{"compound": "CHCHCHC_ads on ruthenium (10-11)", "method": "optB88-vdW//rev-vdW-DF2", "remark": "the same calculation in rev-vdW-DF2 missed its lab check", "formation energy (against CH4(g) and H2(g)) [eV]": 2.81}
{"compound": "CCO adsorbed on Ir(111) already carrying 3.9 CO adsorbates per square nanometre", "system": "surface cell area 1.03 nm²", "method": "r²SCAN+rVV10//rev-vdW-DF2", "remark": "the same calculation in rev-vdW-DF2 missed its lab check on clean surfaces", "formation energy (against CH4(g), H2O(g) and H2(g)) [eV]": 3.20, "change in adsorption energy from the clean surface (positive if weaker) [eV]": 0.17}
{"compound": "CH2C(O)CHCHCHCHCH_ads on molybdenum (110)", "method": "r²SCAN+rVV10//rev-vdW-DF2", "remark": "the same calculation in rev-vdW-DF2 missed its lab check", "formation energy (against CH4(g), H2O(g) and H2(g)) [eV]": 4.51}
{"compound": "one extra H2O molecule (intact or dissociated into two OH groups) in low-density a-InGaZnO4 (5.53 g/cm³)", "system": "at a site beside a void where it rests at charge 0 as two hydroxyls, with O bonded to Zn at 1.96 Å, In at 2.22 Å, and O bonded to In at 2.23 Å, In at 2.23 Å, In at 2.57 Å, Fermi level at the conduction band minimum, against water vapour", "method": "HISS", "remark": "a learned potential made the glass; not checked against measurements, and a related check on crystals missed; without dispersion; one site in one model; includes a lasting rearrangement of the glass", "formation energy (charge 0) [eV]": -1.57}